Simulation summary

According to r²SCAN, ZnCdMgSe3 (space group R3m) has a crystal density of 4.688 g/cm^3, an average distance from each atom to its closest neighbor of 2.531 Å, a lattice constant a of 4.175 Å, a unit-cell parameter c of 30.91 Å and an average of the 4 shortest interatomic distances from the Se site of 2.565 Å.